Computed values

crystal  space group  method  result
KVO3  Pbcm  r2SCAN, harmonic  lowest optical phonon at Γ (negative if imaginary) by r2SCAN 42 cm⁻¹; highest phonon at Γ without the LO shift by r2SCAN 1000 cm⁻¹; lowest phonon among the waves that double the cell (negative if imaginary) by r2SCAN 23 cm⁻¹; most imaginary phonon (negative, or 0 if there is none) by r2SCAN 0 cm⁻¹; top of the phonon spectrum by r2SCAN 1018 cm⁻¹; mean phonon frequency by r2SCAN 354 cm⁻¹
WZrSi  No. 129  r2SCAN meta-GGA  magnetic moment 0.00 μB per atom